DFT results

Formula, Space group, Case, Theory, Remark, Result
V2Pt3, Immm, at 4.5 GPa, r²SCAN, -, volume 14 Å³ per atom
KSe₂Sm, R3̄m, -, MACE-MPA-0 (machine-learned potential), -, formation energy -1.8 eV per atom
CdK₂O₄Ti, I4̄, -, MACE-MPA-0+D3(BJ) (machine-learned potential), -, bulk modulus 51 GPa
InLa₂MgNi, P4/mmm, -, HSE12s, -, computed band gap 0.0 eV
Au₂Ga₂Pt₃, R3̄m, -, r²SCAN, -, bulk modulus 163 GPa
C₅Nb₃W₂, R3̄m, -, AM05, -, density of states within about 0.2 eV of the Fermi level 0.407 states/eV per atom
I₅RbZn₂, C2, -, WC, doubtful, hole mass (harmonic mean over directions) 0.858 m_e
Y2OsPt3Si4, P-4m2, -2.4% biaxial strain in the (001) plane, r²SCAN, -, "density of states within about 0.2 eV of the Fermi level 0.316 states/eV per atom; energy relative to the unstrained cell 16.74 meV/atom; mean in-plane stress, positive in tension -6.593 GPa"
CsNbO3, P4mm, -, PBEsol, -, bulk modulus 69 GPa
Si₂VZr₂, P4/mbm, -, LDA, doubtful: it includes the strain energy of another functional's geometry, formation energy -0.8 eV per atom
CaZn, Pm3̄m, -, LDA, -, volume 22 Å³ per atom
NbRbS₃, Amm2, -, TASK, -, hole mass (harmonic mean over directions) 0.611 m_e